formula	space group	theory	theoretical energy band gap [eV]	experimental value
InCsTe2	C2/c	HSE06	2.31	InCsTe2 (I4/mcm): band gap = 2.16 eV
Zr8Rh3Ag	P4/mmm	r²SCAN	0.00	-
Ni2SbSe3	R-3m	HSE06	0.00	-
RaTlIO6	P312	r²SCAN	2.10	-